Simulation summary

formula & symmetry & functional & enthalpy of formation [eV atom⁻¹] \\
\hline
TaWAl & Fmm2 & SOGGA & -0.06 \\